First-principles data

Calculations on C on O's site next to Ga on Zr's site in monoclinic ZrO2 in P21/c (charge -3, on the O site with 4 Zr at 2.15 to 2.27 Å) with DFT-r2SCAN yield a Bader charge of one Zr atom 3.9 Å from the defect center of 2.66 e and a Bader charge of one O atom 5.0 Å from the defect center of -1.31 e.
With DFT-r2SCAN, we obtain for a complex of a Hf atom occupying an Al lattice site and a Zr atom occupying an Al lattice site (HfAl–ZrAl) in α-Al2O3 in R-3c (charge 0, atom: Zr with 6 O at 2.08 to 2.19 Å and 1 Hf at 2.60 Å, part of the defect) a ground-state partial charge on zirconium from Bader analysis of 2.02 e.